Benchmark for URuSn (P-62m)

Band gap: calculated: DFT-HSE06 0.00 eV; OFR2 0.00 eV; DFT-r2SCAN 0.00 eV; DFT (LDA) 0.00 eV; DFT-PBEsol 0.00 eV; PBEsol+SOC 0.00 eV | measured: 0 eV (ZrNiAl type, a metal, no gap)
Lattice constant a: calculated: DFT-PBEsol 7.225 Å | measured: 7.369 Å (Fe2P type, X-ray diffraction)
Lattice constant c: calculated: DFT-PBEsol 3.957 Å | measured: 3.961 Å (Fe2P type, X-ray diffraction)